With rev-vdW-DF2//r²SCAN+rVV10, we obtain for the etch step (*N)2(*NH)Si(NH2) + HF(g) + H2O(g) → (*N)(*NH)SiF(NH2) + *NH + H2O(g) (HF breaking the Si-N back bond (to *N), with H2O as the proton's relay) on a-Si3N4 surface model with 4.3 NH2 sites and 4.3 NH sites per nm² (reacting Si initially has N nearest neighbors at 1.71, 1.71, 1.81 and 1.85 Å and loses its bond to the one at 1.81 Å, 1.16 nm² cell) (remark: not checked against measurements; one patch of a glass that a learned potential made; one site of one small amorphous model; the surface is metastable, as it has a lower form) a coadsorption energy E_coads of both reactant molecules (negative = bound) of -1.68 eV and a net energy change from separated reactants to separated products at the best site located of -1.92 eV.
Calculations on the etch step (*O)2SiCl2 + HCl(g) + H2O(g) → (*O)SiCl3 + *OH + H2O(g) (HCl breaking the Si-O back bond, with H2O as the proton's relay; once the site has reacted with 1 HCl) on SiO2(101) (α-cristobalite, 4.9 Cl/nm²) (in-plane cell area of 1.63 nm²) with HSE06-D3(BJ)//r²SCAN+rVV10 with a CCSD(T) cluster correction (remark: not checked against measurements) yield a coadsorption energy E_coads of both reactant molecules (negative = bound) of -0.50 eV, a net energy change from isolated reactants to isolated products of 0.92 eV and a reaction energy ΔEr (free reactants to adsorbed products, desorption excluded) of 0.43 eV.